First-principles data

## amorphous phase of InGaZnO₄ (3 K/ps quench), O atom (bonded to 3 In at 2.06 to 2.13 Å), defect-free, melt-quenched sample 4
HSE06 on r2SCAN geometries results
remark: such values missed their lab check; a learned potential made the glass
quadrupole coupling C_Q of ¹⁷O: 4.13 MHz